When the point defect Fe_B in c-BAs (uncharged, spin magnetic moment 1 μB) is calculated with r2SCAN (remark: rough, as its spin state depends on the k-points), the Fe self-force constant along the softest principal axis is 18.4 eV/Å², the middle eigenvalue of the on-site force-constant matrix of Fe is 18.4 eV/Å² and the on-site spring constant k_max of iron in the direction of greatest stiffness is 23.4 eV/Å².

We ran r2SCAN on the point defect Fe_In in ZB InP (-1 charge state with 4 unpaired e⁻) and found that its Fe self-force constant along the softest principal axis is 7.5 eV/Å², its middle eigenvalue of the on-site force-constant matrix of Fe is 7.7 eV/Å² and its on-site spring constant k_max of iron in the direction of greatest stiffness is 7.7 eV/Å².

When the point defect Fe_In in c-In₂O₃ (S6-symmetric In site, charge +2, 3 unpaired electrons) is calculated with PBEsol, the Fe self-force constant along the softest principal axis is 16.5 eV/Å², the middle eigenvalue of the on-site force-constant matrix of Fe is 21.7 eV/Å² and the on-site spring constant k_max of iron in the direction of greatest stiffness is 21.7 eV/Å².

When the point defect Fe_Al in w-AlN (neutral defect with 5 unpaired electrons) is calculated with PBEsol, the Fe self-force constant along the softest principal axis is 16.3 eV/Å², the middle eigenvalue of the on-site force-constant matrix of Fe is 17.8 eV/Å² and the on-site spring constant k_max of iron in the direction of greatest stiffness is 17.8 eV/Å².